First-principles data

A15 niobium-germanium (Pm-3n, No. 223), neutral missing Nb atom, 32-atom cell, Nb-rich
functional: SCAN
remark: doubtful: it includes the strain energy of another functional's geometry
defect formation energy: 1.6 eV

galena (PbS) (Fm-3m), (001) surface, 14.7 Å film
functional: PBEsol
electron affinity: 3.6 eV
expt.: PbS (Fm-3m): electron affinity = 4.6 eV (300 K)

ordered Sc0.6Ga0.4N (C2/m, No. 12), O atom occupying a N lattice site (next to 3 Ga and 3 Sc), 1 in 15
functional: SevenNet-l3i5 (machine-learned potential)
substitution energy: -2.8 eV

Ag3Al2Ni3 (Pmm2, No. 25)
functional: PBE
energy of formation: -0.1 eV per atom

BaGe5 (Imma), (110) surface, 8.4 Å film
functional: WC
remark: doubtful: it includes the strain energy of another functional's geometry
surface energy: 0.7 J/m²

AlGaN3Sc(110) surface (I4mm, No. 107), 4.3 Å film
functional: PBEsol
electron affinity: 2.9 eV

scheelite-type PbWO4 (I41/a), (001) surface, 11.9 Å film
functional: r2SCAN
electron affinity: 3.9 eV

CdOS3Zn3 (Amm2, No. 38)
functional: SevenNet-l3i5 (machine-learned potential)
bulk modulus: 62 GPa